The reaction Sc* + 3 F* + 3 Si(CH3)3(OCH3)(g) → Sc vacancy + Sc(OCH3)3(g) + 3 SiF(CH3)3(g) at a top Sc atom (originally bonded to 6 F) on ScF3 (100) facet at its site of sixfold coordination (1.62 nm² cell) was studied in RPBE//r2SCAN+rVV10 (remark: r2SCAN+rVV10 missed its lab check on which materials etch; includes a rearrangement of the surface; the vacancy's form may be peculiar to r2SCAN+rVV10), where its overall reaction energy per atom removed equals 4.07 eV.

The reaction La* + 3 Cl* + 2 PEt3(g) → La vacancy + LaCl3(PEt3)2(g) at a top La atom (originally bonded to 8 Cl) on LaCl3(10-10) (1.96 nm² cell) was studied in HSE06-D3(BJ)//r2SCAN+rVV10 (remark: not checked against measurements), where its overall reaction energy per atom removed equals 2.53 eV.

The reaction Zr* + 4 F* + THF(g) → Zr vacancy + ZrF4(THF)(g) at a top Zr atom (originally bonded to 6 F; already out on the surface, 6.4 Å from its lattice site) on fluorinated monoclinic ZrO2(-111), with 18.0 F per nm² (in a rebuilt form of the surface, 1.33 nm² cell) was studied in rev-vdW-DF2//r2SCAN+rVV10 (remark: not checked against measurements; the surface has many rebuilt forms, and lower ones may exist; the surface is metastable, as it has a lower form), where its overall reaction energy per atom removed equals 1.12 eV.

Within rev-vdW-DF2//r2SCAN+rVV10, the reaction Y* + 3 F* + 3 Hhfac(g) → Y(hfac)3(g) + 3 HF(g) at the added Y atom (originally bonded to 6 F) on YF3(010) with one added YF3 unit (1.66 nm² cell) (remark: r2SCAN+rVV10 missed its lab check on which materials etch) is found to have an overall reaction energy per atom removed of 1.44 eV.